Calculations on tetragonal Nb₄TiSiB₂ (space group I4/mcm) with r2SCAN yield a magnetic moment per atom of 0.0 μ_B/atom.
With r2SCAN, we obtain for orthorhombic CuAgS (space group Cmcm) an ε_∞ (r2SCAN) of 8.14.